ZnCdPF [P-6m2], (11-20) facet, 4.0 Å film
functional: DFT (PBEsol)
ionization energy: 5.42 eV